Simulation summary

r²SCAN run on ordered Ta0.75Nb0.25 (Cmcm, No. 63), +2.25% shear deformation between [001] and [100] finished: avg. NN distance r_NN = 2.824 angstrom, shortest Ta–neighbor distance in the first coordination shell = 2.816 angstrom, longest Ta–X distance (X = first-shell neighbor) = 2.902 angstrom
HSE06 run on ordered Mg0.5Cd0.5Te (Amm2, No. 38), +3% [010] uniaxial strain, lateral dimensions fixed finished: avg. NN distance r_NN = 2.829 angstrom, shortest Te–neighbor distance in the first coordination shell = 2.818 angstrom, longest Te–X distance (X = first-shell neighbor) = 2.951 angstrom
HSE06 run on ramsdellite-type TiO2, +2% (100) biaxial strain, out-of-plane dimension fixed finished: avg. NN distance r_NN = 1.892 angstrom, shortest O–neighbor distance in the first coordination shell = 1.884 angstrom, longest O–X distance (X = first-shell neighbor) = 2.056 angstrom
r²SCAN run on W-Mo compound W4Mo3 (I4/mmm, No. 139), +2% [110] uniaxial strain, lateral dimensions fixed finished: avg. NN distance r_NN = 2.739 angstrom, shortest W–neighbor distance in the first coordination shell = 2.739 angstrom, longest W–X distance (X = first-shell neighbor) = 2.780 angstrom
PBEsol run on Fe-Pd-Au compound FePd4Au (Pmmm, No. 47), moments alternating up-down-up-down finished: avg. NN distance r_NN = 2.670 angstrom
PBEsol run on Co-Cu compound Co3Cu7 (Cm, No. 8), at the lattice parameters of Rh3Cu7 finished: avg. NN distance r_NN = 2.513 angstrom, mean Co-site bond distance (CN = 12) = 2.552 angstrom
r²SCAN run on Ga2B2N3As (R3m, No. 160), at the lattice parameters of Ga2B2N3P finished: avg. NN distance r_NN = 1.713 angstrom, mean As-site bond distance (CN = 3) = 1.949 angstrom
r²SCAN run on copper thallium telluride (CuTlTe2) (I-42d, No. 122), +3.38% shear deformation between [100] and [001] finished: avg. NN distance r_NN = 2.654 angstrom, shortest Te–neighbor distance in the first coordination shell = 2.569 angstrom, longest Te–X distance (X = first-shell neighbor) = 2.583 angstrom
r²SCAN run on hafnium carbide (Hf3C2) (P4/mbm, No. 127), at the lattice parameters of Hf3B2 finished: avg. NN distance r_NN = 2.375 angstrom, mean first-shell distance ⟨R⟩ for the C site = 2.365 angstrom
PBEsol run on manganese nickel telluride (MnNiTe) (R3m, No. 160), at the lattice parameters of MnPdTe finished: avg. NN distance r_NN = 2.679 angstrom, mean Ni-site bond distance (CN = 8) = 2.693 angstrom
r²SCAN run on rubidium thallium arsenide (Rb2TlAs) (Amm2, No. 38), at the lattice parameters of Cs2TlAs finished: avg. NN distance r_NN = 3.305 angstrom, mean Rb-site bond distance (CN = 15) = 4.287 angstrom
r²SCAN run on zirconium titanium niobium germanide (Zr3TiNb2Ge4) (Amm2, No. 38), +2.25% shear deformation between [001] and [010] finished: avg. NN distance r_NN = 2.630 angstrom, shortest Zr–neighbor distance in the first coordination shell = 2.706 angstrom, longest Zr–X distance (X = first-shell neighbor) = 2.870 angstrom